Computed values

Formula, Theory, Remark, "Φm,vac (separated metal slab) [eV]", W_sep (unrelaxed) [J m-2]
"crystalline Cu3Nb/a-Al2O3 interface, interfacial oxygen 2 nm⁻²", r2SCAN meta-GGA, a learned potential made the glass, 4.806, 2.965